First-principles data

AM05 predicts that a (100) slab of tetragonal InZn<sub>2</sub>AuLa (I-4m2) (8.7 Å thick) (remark: doubtful: it includes the strain energy of another functional's geometry) has a surface energy of 1.13 J/m².
PET-MAD-S 1.6 (machine-learned potential) predicts that the (110) surface of V3Au2 (I4/mmm) (8.6 Å film) has a surface energy of 1.78 J/m².
r2SCAN+SOC predicts that a (10-10) slab of hexagonal PtHfGe (P-62m) (5.8 Å thick) (remark: doubtful: it includes the strain energy of another functional's geometry) has a surface energy of 2.16 J/m².
MS1 predicts that a (001) slab of cubic Al<sub>12</sub>Ti (Im-3) (11.4 Å thick) (remark: doubtful: it includes the strain energy of another functional's geometry) has a surface energy of 1.01 J/m².
GGA-PBEsol predicts that a (001) slab of orthorhombic Au<sub>2</sub>ScSi (Cmcm) (6.9 Å thick) (remark: doubtful: the cells may differ in a second way, such as a distortion that only some of them made, so their differences needn't come from the stated change) has a surface energy of 1.56 J/m².
GGA-PBEsol predicts that a (100) slab of orthorhombic AlZn<sub>2</sub>Pt<sub>5</sub> (Pbam) (10.8 Å thick) has a surface energy of 2.08 J/m².
PBEsol+U predicts that a (110) slab of monoclinic NiY<sub>2</sub>F<sub>8</sub> (C2/m) (11.0 Å thick) (remark: doubtful: it includes the strain energy of another functional's geometry) has a surface energy of 1.09 J/m².
r2SCAN+SOC gives a (11-20) slab of trigonal Al<sub>2</sub>MoWN<sub>4</sub> (P3m1) (4.5 Å thick) (remark: doubtful: it includes the strain energy of another functional's geometry) a surface energy of 1.81 J/m².
r²SCAN predicts that the (10-11) surface of RhPd4 (R-3m) (4.7 Å film) has a surface energy of 1.89 J/m².
optB88-vdW predicts that the (100) surface of Pd7Au3 (C2/m) (14.0 Å film) (remark: doubtful: it includes the strain energy of another functional's geometry) has a surface energy of 1.75 J/m².
GGA-PBEsol predicts that a (110) slab of tetragonal In<sub>5</sub>Ag (P4/mmm) (4.6 Å thick) has a surface energy of 0.61 J/m².
HSEsol gives a (100) slab of tetragonal AlAg<sub>7</sub> (I4/mmm) (8.1 Å thick) (remark: doubtful: it includes the strain energy of another functional's geometry) a surface energy of 1.12 J/m².
r2SCAN+D3(BJ) gives a (100) slab of orthorhombic ZnBaO<sub>2</sub> (Pna2<sub>1</sub>) (15.8 Å thick) a surface energy of 0.64 J/m².
GGA-PBEsol predicts that a (110) slab of orthorhombic PtNbSi (Pnma) (4.9 Å thick) has a surface energy of 2.34 J/m².
SevenNet-l3i5 (machine-learned potential) gives a (001) slab of orthorhombic Ru<sub>6</sub>Ti<sub>5</sub>Sb (Immm) (13.0 Å thick) a surface energy of 2.31 J/m².
PET-OMat-S (machine-learned potential) predicts that a (10-10) slab of hexagonal Pt<sub>2</sub>Fe (P-62m) (19.1 Å thick) has a surface energy of 1.75 J/m².
r²SCAN predicts that a (100) slab of monoclinic AlSc<sub>2</sub>Y<sub>2</sub>N<sub>5</sub> (C2/m) (4.7 Å thick) has a surface energy of 3.13 J/m².
GGA-PBEsol predicts that a (110) slab of triclinic CdLiBO<sub>3</sub> (P-1) (8.8 Å thick) has a surface energy of 0.96 J/m².
SOGGA gives a (100) slab of tetragonal Bi<sub>4</sub>Mg<sub>2</sub>SrBa (I4mm) (9.3 Å thick) (remark: doubtful: it includes the strain energy of another functional's geometry) a surface energy of 0.63 J/m².
SevenNet-l3i5 (machine-learned potential) gives a (100) slab of tetragonal OsCs<sub>2</sub>Cl<sub>5</sub>Br (I4mm) (7.3 Å thick) a surface energy of 0.06 J/m².
r2SCAN+SOC gives a (001) slab of monoclinic Mo<sub>8</sub>WTa<sub>2</sub> (C2/m) (6.8 Å thick) (remark: doubtful: it includes the strain energy of another functional's geometry) a surface energy of 3.54 J/m².
MS-PBEl gives a (11-20) slab of rhombohedral HgCaBr<sub>2</sub> (R-3m) (14.5 Å thick) (remark: doubtful: it includes the strain energy of another functional's geometry) a surface energy of 0.22 J/m².
r2SCAN+D3(BJ) predicts that the (10-10) surface of Ru5Rh (R32) (8.1 Å film) (remark: doubtful: it includes the strain energy of another functional's geometry) has a surface energy of 4.00 J/m².
HSE gives a (11-20) slab of trigonal Al<sub>6</sub>Au<sub>3</sub>Co (P3m1) (4.2 Å thick) (remark: doubtful: it includes the strain energy of another functional's geometry) a surface energy of 1.20 J/m².